KPbPS$_4$ in Pnma, no. 62, (210) surface by r2SCAN+rVV10 -> surface energy γ 0.3 J/m^2